Within r²SCAN, a hydroxyl's O at an O vacancy holding two H (charge +2) in amorphous InGaZnO4 of low density (4.75 g/cm³) (remark: such values missed their lab check; a learned potential made the glass; some sites include a lasting rearrangement of the glass) is found to have a site-averaged magnitude of C_Q for ¹⁷O (8 sites) of 6.62 MHz, a lower end of the range of ¹⁷O C_Q magnitudes across 8 sites of 3.78 MHz, a 8-site maximum of the magnitude of C_Q = eQV_zz/h for O-17 of 8.11 MHz and a standard deviation (1σ) of the magnitude of the ¹⁷O quadrupolar coupling constant C_Q over 8 sites of 1.44 MHz.